HSE gives Pb1 Se8 Si2 Y2 [Cc, no. 9] a calculated least direct gap of 2.66 eV and a calculated band gap with spin-orbit coupling of 2.16 eV.